compound	case	functional	remark	energy (enthalpy) relative to AbbA BccB stacking [meV per unit cell]
a parallel bilayer of InSe midway between AbbA BccB and AbbA CaaC stacking	under a vertical pressure of 1 GPa, sites lettered from the bottom, anions in capitals	HSE06-D3(BJ) on r2SCAN+rVV10 geometries	not checked against measurements; sensitive to the layer spacing, which this method didn't relax	40.57